First-principles data

| Crystal | Symmetry | System | Method | Remark | Result |
|---|---|---|---|---|---|
| SiO2 film on the Si(001) substrate | - | O atom (bonded to 2 Si at 1.64 to 1.66 Å with an angle of 154°; 2.2 Å from the defect's centre; 0.5 Å into the amorphous SiO2 from the interface) at a regular Si-Si bond with added F (charge -1; 0.3 Å into the amorphous SiO2 from the interface) in a stack | PBEsol ΔSCF on HSE06 geometries | atoms' shifts narrowly missed their lab check; one small model of the interface; the passivant doesn't stay bonded at the defect | oxygen 1s binding energy minus its average over the interior of the amorphous SiO2 lacking the defect -1.40 eV; oxygen 1s chemical shift excluding final-state screening, referred to the average photoemission line inside the amorphous SiO2 film without the defect -0.20 eV; core-hole relaxation contribution to the O 1s chemical shift vs. the defect-free a-SiO2 interior average -1.20 eV |
| freestanding single-vacancy graphene (one C removed) with one Ne atom on it | - | permeation TS | rev-vdW-DF2 on r²SCAN+rVV10 geometries | a lower path may be missing | total magnetic moment 0.00 μ_B; magnitude of the largest atomic moment opposing the main one, in its PAW sphere 0.40 μ_B; magnitude of the largest atomic moment in its PAW sphere 0.40 μ_B |
| H in place of one Al atom 2.1 Å below the Al/Ru-terminated RuAl(110) surface | - | H sits at the side of the vacancy, whose formation is included | r²SCAN+rVV10 on rescaled rev-vdW-DF2 geometries | the same calculation in rev-vdW-DF2 missed its lab check on pure metals; the slab may have a lower magnetic state; metastable, as a structure with a displaced host atom lies over 1 eV lower | ΔE_sub for H replacing Al, gas-phase ½ H2 and solid Al references 3.82 eV; E_seg (vs. equivalent site 4.2 Å deep, negative when this site is preferred) -0.35 eV |
| MoHCp2 adsorbed on Si-terminated Mo5Si3(110) | - | - | optB88-vdW//rev-vdW-DF2 | the same calculation in rev-vdW-DF2 missed its lab check | ΔEf (vs. Mo(s), CH4(g), H2(g)) 9.95 eV |
| a-InGaO (In:Ga = 1:2) | - | O atom (neighbours Ga at 1.85 Å (which has 4 O), Ga at 1.93 Å (5 O), Ga at 1.93 Å (5 O); 3.09 Å from the defect) at an O vacancy (charge 0; the missing O was bonded to 3 Ga; nearest metals Ga at 1.6 Å, Ga at 1.7 Å, Ga at 2.3 Å, Ga at 2.9 Å and Ga at 3.1 Å) | r²SCAN ΔSCF | not checked against measurements; a learned potential made the glass | O 1s binding energy relative to the average for oxygen in the defect-free film 0.19 eV |
| GaN(0001) with every top Ga capped, three quarters by NH2 and one quarter by NH3 | - | recoil ejection of NH3 from the surface, whole NH3 group kicked along the outward surface normal, 1 N–Ga bond to the surface, group's N atom 0.55 Å below the topmost atom, 1.05 nm² cell, 0 K | DFT (r2SCAN) | not checked against measurements | rigid separation energy of neutral NH3 from the surface (no atoms relaxed) 2.35 eV |
| aluminum nitride | - | Mg_Al-Ga_Al complex, charge 0, spin 1/2, about Cs symmetry, nucleus: N with 2 Al at 1.90 Å, 1 Ga at 1.96 Å and 1 Mg at 2.24 Å, with the most spin | r²SCAN on HSE06 geometries | - | ¹⁴N quadrupole coupling constant e²qQ/h 3.90 MHz; ∫(ρ↑ − ρ↓) dV over the atom's Voronoi cell 0.550 electrons |
| a-GaZnO (Ga:Zn = 1:5) | - | Zn atom (bonded to 4 O; 2.57 Å from the defect) at an O vacancy holding two H (charge +2; as one H on metal and a hydroxyl; the missing O was bonded to 2 Ga and 1 Zn; nearest metals Ga at 1.7 Å, Zn at 2.0 Å, Ga at 2.9 Å, Zn at 3.0 Å and Ga at 3.3 Å) | DFT (r2SCAN) | not checked against measurements; a learned potential made the glass; without the cell's charged background, about 0.2 eV higher per unit of positive charge; with the core hole its sign may differ | initial-state Zn 1s core-level shift (CLS) from the mean Zn binding energy in the defect-free film 0.18 eV; defect-induced initial-state shift in the Zn 1s binding energy of the same atom 0.33 eV |
| bare bixbyite Y2O3(111) | - | reaction Y* + 3 HCl(g) + CH3CN(g) → Y vacancy holding 3 H + YCl3(CH3CN)(g) at a top Y atom (originally bonded to 5 O), 1.94 nm² cell | ωB97M-V//r²SCAN+rVV10 | not checked against measurements | ΔE_rxn per atom removed (overall reaction) -1.41 eV |
| alpha-alumina | R-3c, No. 167 | C_Al, defect charge -1, conc. 1E20 cm-3, w/o free-carrier scattering, directional avg. | HSE06 (partly with r²SCAN force constants) + T-matrix and Boltzmann transport | the same calculation in r2SCAN missed its lab check on dopants that give free carriers; the defect's scattering is probably a little low | lattice thermal conductivity at 300 K with defect scattering from force-constant changes only 27.5 W/(m·K) |
| substitutional silicon on an tantalum site in a-Ir45Ta55 | - | mean value over the sites sampled | DFT (r2SCAN) | not checked against measurements; a learned potential made the glass; only 2 sites gave a value | ΔE_sub, reference: bulk Si, bulk Ta -0.69 eV |
| (101)-oriented alpha-cristobalite SiO2 with a silanol number of 4.9 OH/nm2 (all single silanols) | - | reaction O-AlH2(NMe3)* + NH3 → O-AlH(NH2)(NMe3)* + H2 (co-reactant's ligand exchange; following O-H* + AlH3(NMe3) → O-AlH2(NMe3)* + H2; the grafted Al is bonded to one O of the surface), 1.63 nm² supercell | transition-state theory on r²SCAN+rVV10 | this method missed its lab check on barriers; a barrierless path may exist | log10 of the barrier-crossing rate in s⁻¹ per vacant site from the gas phase at 100 °C and 1 Torr 4.7; log10 of the barrier-crossing rate in s⁻¹ per vacant site from the gas phase at 200 °C and 1 Torr 4.0; log10 of the barrier-crossing rate in s⁻¹ per vacant site from the gas phase at 300 °C and 1 Torr 3.5; log10 of the barrier-crossing rate in s⁻¹ per vacant site from the gas phase at 400 °C and 1 Torr 3.2; log10 of the rate constant (s⁻¹) for reaction from the adsorbed state at 100 °C 6.4; log10 of the rate constant (s⁻¹) for reaction from the adsorbed state at 200 °C 7.6 |
| otherwise H-covered Si(111) | - | loss peak (mostly the Si-H stretch of SiH bonded to three Si) in the infrared difference spectrum (after less before, reacting groups only, field normal to the surface, 20 cm-1 line width) of the step SiH2Cl2(g) → SiH2Cl* + Cl* (at two neighbouring top atoms (bare Si and bare Si)), 1.2 nm² cell | r²SCAN+rVV10 | not checked against measurements; the product may have lower forms | decrease in IR intensity per cell (single-line equivalent, matched by peak height) 14 km/mol |
| wurtzite-structure Al0.67Sc0.33N containing 4.17 at.% zinc and 4.17 at.% hafnium relative to total cations | - | fully relaxed, single Al28Sc16Hf2Zn2N48 SQS | HSE06 on r²SCAN+rVV10 geometries | this method missed its lab check | computed bandgap energy (counting any defect levels) 4.0 eV |
| adsorbed N atom on the bare (100) surface of TaC | - | adsorbate density 0.78 nm^-2 | r²SCAN+rVV10 | this method missed its lab check | E_ads (negative for stable adsorption) -5.13 eV; adsorption energy with respect to 1/2 N2(g) -0.34 eV |
| 2H-MoS2 (space group P63/mmc) with Cl replacing 2.08% of the S atoms (7.7×10²⁰ cm⁻³) | - | bulk layered host, neutral dopants in periodic supercell geometry, lattice held at undoped r2SCAN+rVV10 values, site sym. m, w/o SOC | LAK on r²SCAN+rVV10 geometries | not checked against measurements; another form is close in energy, and other methods may prefer it | energy of the K conduction-band valley above the conduction-band minimum (undoped host) 0.039 eV; Δ(E_K − E_CBM) of the conduction valley at K on doping 0.046 eV |